{"compound": "Fm-3m PbSe(110) on Ia-3 Gd2O3(110)", "method": "r2SCAN+rVV10 with HSE06 band edges", "remark": "4f levels left out; this method missed its lab check", "conduction-band offset (film minus the substrate) [eV]": -2.97}
{"compound": "F-43m GaN(110) on Fm-3m PbSe(110)", "method": "r2SCAN+rVV10 with HSE06 band edges", "remark": "this method missed its lab check", "conduction-band offset (film minus the substrate) [eV]": 1.53}